Computed values

tetragonal MgTi2Nb (space group #123), (110) slab, 9.3 Å slab by r²SCAN+SOC -> surface formation energy 1.8 J/m2
orthorhombic Ba2CdAsBi (space group #36), (100) slab, 4.7 Å slab by PBEsol+D3(BJ) (remark: doubtful: it includes the strain energy of another functional's geometry) -> surface formation energy 0.8 J/m2
monoclinic Cs2NbBr2I4 (space group #12), (110) slab, 13.6 Å slab by TM (remark: doubtful: it includes the strain energy of another functional's geometry) -> surface formation energy 0.1 J/m2
Mg4Co (space group C2/c), (001) surface, 3.9 Å film by MACE-MPA-0 (machine-learned potential) -> surface formation energy 0.8 J/m2
orthorhombic Cd2OSe (space group #36), (100) slab, 3.7 Å slab by r²SCAN -> surface formation energy 0.4 J/m2
tetragonal AgSnBi (space group #107), (100) slab, 8.4 Å slab by PET-OMat-S (machine-learned potential) -> surface formation energy 0.4 J/m2
Pb2CdSnTe4 (space group P4mm), (110) surface, 9.5 Å film by r²SCAN -> surface formation energy 0.2 J/m2
rhombohedral Cu7Al (space group #166), (11-20) slab, 5.2 Å slab by PET-OMat-S (machine-learned potential) -> surface formation energy 1.5 J/m2
monoclinic RhCo3Ni2Al6 (space group #12), (001) slab, 12.2 Å slab by r²SCAN (remark: doubtful) -> surface formation energy 2.1 J/m2
tetragonal Sc2Ti2Ge2N (space group #139), (100) slab, 6.0 Å slab by PBEsol -> surface formation energy 1.8 J/m2
hexagonal Sc3AgAl3Ge2 (space group #189), (10-10) slab, 11.7 Å slab by r²SCAN -> surface formation energy 1.2 J/m2
tetragonal PtAu3 (space group #139), (100) slab, 4.1 Å slab by PET-OMAD-S (machine-learned potential) -> surface formation energy 1.4 J/m2
orthorhombic Rh2CoCu2Al5 (space group #38), (010) slab, 6.3 Å slab by PBEsol -> surface formation energy 1.6 J/m2
trigonal SrZn2P2 (space group #164), (11-20) slab, 4.0 Å slab by PBEsol -> surface formation energy 0.7 J/m2
BaPb3 (space group R-3m), (0001) surface, 5.7 Å film by PBEsol -> surface formation energy 0.4 J/m2
monoclinic Ti8ZnSb2 (space group #12), (100) slab, 13.5 Å slab by PET-MAD-S 1.6 (machine-learned potential) -> surface formation energy 1.5 J/m2
monoclinic CoVO4 (space group #12), (100) slab, 16.6 Å slab by PBEsol -> surface formation energy 1.1 J/m2
trigonal CoCu3Al6 (space group #156), (11-20) slab, 8.1 Å slab by SevenNet-0 (machine-learned potential) -> surface formation energy 1.0 J/m2
tetragonal Ti3Co2Al (space group #123), (110) slab, 4.0 Å slab by EAM (force field) -> surface formation energy 1.5 J/m2
orthorhombic TaFeSi (space group #62), (100) slab, 9.2 Å slab by r²SCAN -> surface formation energy 3.1 J/m2
MoPd4 (space group R-3m), (10-11) surface, 4.7 Å film by HSE03 (remark: doubtful: it includes the strain energy of another functional's geometry) -> surface formation energy 1.6 J/m2
tetragonal Pd4Au3Sn (space group #139), (100) slab, 6.3 Å slab by HSE06 (remark: doubtful: it includes the strain energy of another functional's geometry) -> surface formation energy 1.1 J/m2
AgAl7 (space group R-3m), (11-20) surface, 7.2 Å film by SOGGA (remark: doubtful: it includes the strain energy of another functional's geometry) -> surface formation energy 1.3 J/m2
hexagonal Ca3RhIn3Ge2 (space group #189), (10-10) slab, 19.0 Å slab by SOGGA (remark: doubtful: it includes the strain energy of another functional's geometry) -> surface formation energy 1.0 J/m2